DFT results

We ran r²SCAN+U+rVV10 on TlMnF4 [P-1, No. 2] (remark: the magnetic order is undecided) and found that its largest atomic magnetic moment is 3.26 Bohr magnetons, its spontaneous magnetization is 0.00 T and its magnetic energy difference ΔE = E_other − EFM (lowest-energy other order) is 0.0 meV per magnetic atom. When TlMnF4 (phase not stated) is measured, the ordered moment is 3.13 μB (for Mn, 1.34 K, neutron powder diffraction). We ran r²SCAN on Ca2ZnSi3 [P6/mmm, No. 191] and found that its formation energy per atom is -0.49 eV per atom. We ran r²SCAN on OsSi2P4 [Cmc2_1, No. 36] and found that its computed energy gap is 1.24 eV. When LiCuThSe3 [Cmcm] (element: Li) is calculated with PET-MAD, harmonic (on a structure that the potential relaxed and DFT didn't), the lowest zone-center optical phonon frequency (MLIP, imaginary shown as negative) is -35 cm^-1, the highest Γ-point phonon frequency without LO-TO splitting (machine-learning potential) is 371 cm^-1, the lowest vibrational wavenumber among modes that double the unit cell (machine-learned force field, negative when imaginary) is -35 cm^-1, the largest imaginary phonon frequency from a machine-learning potential (given as negative, 0 if none) is -35 cm^-1 and the upper limit of the phonon spectrum predicted by an ML potential is 413 cm^-1.